compound	case	theory	remark	infrared intensity I<sub>⊥</sub> (per cell, field perpendicular to the surface plane) [km/mol]
silicon (001) (clean, 2x1 reconstruction)	band of the scissor of SbH2 bonded to Si (one mode per cell) at the reacting site after the step SbH3(g) → SbH2* + H* (at the two atoms of one dimer (bare Si and bare Si)), 2.4 nm² surface cell	GGA-PBEsol	not checked against measurements; the product may have lower forms	0.2
Q³ α-cristobalite SiO<sub>2</sub>(101) surface (4.9 SiOH nm⁻²)	band of the Si-O stretch of OH bonded to Si (mixed with the bend of OH bonded to Si; motion of the slab's own bonds; 4 modes per cell) at the reacting site before the step O-H* + Hf(NEtMe)4 → O-Hf(NEtMe)3* + HNEtMe, 1.6 nm² surface cell	r2SCAN+rVV10	not checked against measurements	370